rev-vdW-DF2 run on MoH2Cp2 adsorbed on Si-terminated tetragonal MoSi2(112) precovered with 19.4 Mo per nm², 1.65 nm² cell (remark: an adsorbate's ring lies on the surface, and has nearly left its metal; an adsorbed state may be short-lived) finished: shortest bond from adsorbate Mo to surface Mo = 2.80 Å, shortest bond from adsorbate C to surface Mo = 2.25 Å, shortest bond from adsorbate H to surface Mo = 1.89 Å, longest Mo-C bond length within the adsorbate = 2.56 Å, longest C-C bond length within the adsorbate = 1.49 Å, longest Mo-H bond length within the adsorbate = 1.97 Å